crystal  case  method  remark  result
amorphous HfO2 with 6.7 OH per nm², carrying the product of Ru(dmbd)(CO)3 → Ru(dmbd)(CO)2* + CO  reaction Ru(dmbd)(CO)2* + H2 → RuH(CO)2(dmbd·H)*, 1.19 nm² cell, gas at 10 Pa  transition-state theory on ωB97M-V//r2SCAN+rVV10  not checked against measurements; one patch of a glass that a learned potential made; the precursor's own reaction is doubtful  log10 of the rate constant from the adsorbed state in s⁻¹ at 250 °C -6.9
clean Ru(0001) surface  reaction Ru(acac)2(CO)2 → Ru(acac)2(CO)* + CO* (Ru(acac)2(CO)2 = bis(acetylacetonato)dicarbonylruthenium) at a full inhibitor layer of acetic acid (bound by AcOH → C2H3O2* + ½ H2; 7.6 per nm²), 1.57 nm² cell, gas at 10 Pa  transition-state theory on rev-vdW-DF2//r2SCAN+rVV10  not checked against measurements; from a constrained structure, not a true saddle; its electronic state is in doubt; the inhibitors move aside, over an unknown barrier; with estimated vibrations  log10 of the rate constant from the adsorbed state in s⁻¹ at 250 °C -47.7
bare TiN(100) surface  reaction [C7H8N]* + MoCl5 → Cl* + [C7H8N]MoCl4 at a full inhibitor layer of p-toluidine (bound by toluidine → C7H8N* + ½ H2; 5.6 per nm²), 1.78 nm² cell, gas at 10 Pa  transition-state theory on optB88-vdW//r2SCAN+rVV10  not checked against measurements; from a constrained structure, not a true saddle; the adsorbed precursor is ionized, so this holds only at about one per cell; with estimated vibrations  log10 of the rate constant from the adsorbed state in s⁻¹ at 400 °C -50.3
bare W(110)  reaction MoCl5 → MoCl4* + Cl* at a full inhibitor layer of acetone (bound by acetone → C3H5O* + ½ H2; 4.7 per nm²), 1.48 nm² cell, gas at 10 Pa  transition-state theory on rev-vdW-DF2//r2SCAN+rVV10  not checked against measurements; an unconfirmed saddle; each molecule is taken to wait as the bound ion; the adsorbed precursor is ionized, so this holds only at about one per cell; the inhibitors move aside, over an unknown barrier; with estimated vibrations  log10 of the rate constant from the adsorbed state in s⁻¹ at 400 °C 6.8